DFT results

Within RPA@r2SCAN, intermetallic Rh2PdAl (space group I4/mmm) is found to have an E_f of -0.43 eV per atom.

Mo2O2BrCl7 (space group P1) was studied in r2SCAN+D3(BJ), where its theoretical density equals 3.215 g/cm³, its mean nearest-neighbor separation equals 2.105 Å, its lattice parameter along the a axis equals 6.256 Å, its unit cell dimension b equals 6.304 Å, its c-axis lattice parameter equals 8.040 Å and its mean Cl NN distance equals 2.294 Å.